Calculated properties

We ran r2SCAN+rVV10 on a HgZn₂Te₃(010) slab (Cc) (terminated by HgZnTe₂ over Te, from the bulk band edges) and found that its ionization potential (IP) is 5.3 eV.

When selenium-site nitrogen in Be₅Te₃Se₂ (I4̄m2) (in the growth that favours it most) is calculated with r2SCAN with HSE06 band edges, the defect formation enthalpy with the Fermi energy at midgap is 1.39 eV.

We ran r²SCAN on a Ti₃O(101̄0) slab (P3̄1c) (terminated by Ti₄O over Ti₄O₂) and found that its scalar surface stress ½ Tr f (positive if tensile) is 2.2 N/m.

We ran r2SCAN+rVV10 on a random alloy of Pb₀.₇₅₆Mg₀.₂₄₄Se (Fm3̄m) and found that its ΔHf is -0.8 eV atom⁻¹.

When a TiMoCu(100) slab (P4/nmm) (terminated by TiMoCu over TiMoCu) is calculated with r²SCAN, the scalar surface stress ½ Tr f (positive if tensile) is 2.3 N/m.

We ran HSE on Hf vacancy in HfZrO4 (Pc) (an ordered alloy) (remark: v_Hf can rearrange into a lower defect) and found that its metastable (3−/2−) level relative to the valence band maximum is 2.14 eV, its metastable (3−/2−) level's depth below the conduction band minimum is 3.44 eV, its metastable (4−/3−) level relative to the valence band maximum is 1.69 eV and its metastable (4−/3−) level's depth below the conduction band minimum is 3.89 eV.

We ran r²SCAN on the (10-1) surface of Ba2InSn (P21/m) (ending in 2 Ba over InSn) and found that its specific surface energy is 0.3 J m-2.

When aluminum-site tantalum in Al₇BN₈ (Cm) (site 4b at 0.34 0.24 0.17) is calculated with HSE, the (1+/2+) level relative to the valence band maximum is 3.07 eV, the (1+/2+) level's depth below the conduction band minimum is 1.98 eV, the (0/1+) level relative to the valence band maximum is 3.49 eV, the (0/1+) level's depth below the conduction band minimum is 1.56 eV, the (1−/0) level relative to the valence band maximum is 4.17 eV and the (1−/0) level's depth below the conduction band minimum is 0.89 eV.

When a magnesium self-interstitial in brannerite-type magnesium metavanadate is calculated with r2SCAN with HSE06 band edges (remark: further charges may be stable), the emission FWHM at 300 K for hole capture in charge state +1 is 0.49 eV.

When La vacancy in KLaS2 (R-3m) is calculated with r2SCAN+rVV10 with HSE06 band edges (remark: further charges may be stable), the unpaired-spin count for q = +3 is 0.00, the unpaired-spin count for q = +1 is 0.00, the unpaired-spin count for q = -2 is 1 and the unpaired-spin count for q = -3 is 0.00.

We ran r2SCAN with HSE06 band edges on sulfur-site selenium in BaRh₂Ge₄S₆ (Pbca) (site 8c at 0.13 0.22 0.88, in the growth that favours it most) and found that its E_f(q = 0, EF = E_VBM) is 0.09 eV.

When an InCrO₄F(001) slab (C2/m) (terminated by O over Cr) is calculated with r²SCAN, the specific surface energy is 0.5 J m-2.